DFT results

We ran PET-OMat-S (machine-learned potential) on Zr2V3Cr intermetallic (space group #166) and found that its shear modulus (Hill average) is 28.72 GPa, its Young's modulus (Hill average) is 80.22 GPa, its elastic constant C11 is 174.1 GPa, its elastic constant C12 is 99.51 GPa, its elastic constant C13 is 108.2 GPa and its elastic constant C33 is 188.4 GPa.
We ran DFT-PBEsol on CoNi5O8 (space group F-43m) (-2% biaxial strain in the (111) plane) (remark: doubtful) and found that its net magnetic moment is 0.07 μB/atom.
We ran DFT-HSE06 on Al8As3Sb5 (space group #160) (at p = 2 GPa) and found that its change in volume is -2.984 %.
When V7Pt (space group I4/mmm) is calculated with DFT-r2SCAN, the lattice constant a is 4.224 Å, the lattice constant c is 11.99 Å, the density is 8.564 g/cm³ and the mean distance to the nearest neighbour is 2.555 Å.
We ran DFT-HSE06 on barium copper chromium arsenide (BaCuCrAs2) (space group #119) (↑↑↓) and found that its density of states within about 0.4 eV of the Fermi level is 0.315 states/eV per atom, its spin polarisation near the Fermi level is 16.27 % and its largest spin moment on one atom is 3.328 μB.
When sodium beryllium arsenide (NaBe4As3) (space group #166) is calculated with SCAN (remark: doubtful: it includes the strain energy of another functional's geometry), the formation energy is -0.29 eV/atom.
When AsO2 (arsenic dioxide) (space group #53) is calculated with r2SCAN+D3(BJ), the density of states within about 0.4 eV of the Fermi level is 0.023 states/eV per atom.
We ran DFT-PBEsol on PtCoNi intermetallic (space group #156) and found that its net magnetic moment is 0.93 μB/atom.
We ran DFT-r2SCAN on hafnium cobalt germanide (HfCo6Ge6) (space group #191) (biaxially strained by -1.6% in the (10-10) plane) and found that its volume is 12.6 Å³/atom.
We ran HSE06+BSE on CaAg2C2O6 (space group #147) and found that its binding energy of the lowest direct exciton is 1.119 eV, its energy of the lowest bright exciton is 3.623 eV and its refractive index at 589 nm with excitons is 1.804.
We ran DFT-r2SCAN on HfMnCoRh intermetallic (space group #216) (uniaxially strained by +1% along [001], zero transverse strain) and found that its net magnetic moment is 1.27 μB/atom.
We ran rev-vdW-DF2 on Ga4SeS3 (space group C2/m) (C2/m order with 50% unlike pairs) and found that its formation energy is -0.69 eV/atom.